Simulation summary

We ran r2SCAN on C54 TiSi2 with C substituted on Si sites at the (113) twin boundary (substituting on the most open Si site, one solute atom per 0.72 nm², with a the shortest axis and c the longest) (remark: not checked against measurements; the solute relaxes over 1 Å off that site) and found that its segregation energy from a substitutional site in bulk TiSi2 (negative if bound) is -1.52 eV.